{"formula": "Hf4ZrSTe9", "sg": "No. 8", "xc": "rVV10", "formation energy [eV/atom]": -0.86}
{"formula": "Au4In2Sn", "sg": "No. 166", "xc": "rMS-RPBEl", "remark": "doubtful: it includes the strain energy of another functional's geometry", "formation energy [eV/atom]": -0.12}